With r2SCAN+rVV10, we obtain for B2H6 on an otherwise clean Al(111) surface (non-dissociative adsorption, θ = 0.91 nm⁻²) a closest nonbonded contact between adsorbate H and surface Al of 3.13 Å and a largest Δd(B-H) on adsorption of 0.004 Å.